DFT results

compound & space group & case & theory & result \\
\hline
WC-type ruthenium monoboride & - & - & PBEsol & D(E) averaged from about 0.4 eV below to about 0.4 eV above E$_{F}$ 0.298 states/eV per atom \\
Co & - & (0001) film, about 10 Å thick, with Rh for the outermost Co & r2SCAN & net magnetic moment μ 1.44 μB/atom \\
Pd$_{2}$Au$_{5}$Ag & Pbam, orthorhombic & V$_\text{Au}^{0}$ (site 2 of 3), 32-atom cell, μ$_{i}$ = μ$_{i}$(pure element) & MACE-MPA-0 (machine-learned potential) & ΔE$_{f}$ 0.97 eV \\
strontium metavanadate (SrV$_{2}$O$_{6}$) & C2/c, monoclinic & - & HSE06 & computed bandgap 4.73 eV \\